First-principles data

am-InGaZnO₄, H atom (neighbours Zn at 1.70 Å (which has 3 O), In at 1.91 Å (5 O); nearest O at 2.71 and 2.74 Å) at an O vacancy holding one H (charge -1; as H on metal; the missing O was bonded to 1 In, 1 Ga and 1 Zn; nearest metals Zn at 2.0 Å, In at 2.1 Å, Ga at 2.2 Å, Ga at 2.6 Å and Ga at 2.9 Å) / r²SCAN (remark: such values missed their lab check, which had only other elements; a learned potential made the glass; it may ionize in a larger cell; metals trap two of the electrons, and in HSE06 such forms are almost never as stable as charge +1) / quadrupole coupling C_Q of ²H: 0.065 MHz / field-gradient asymmetry η: 0.19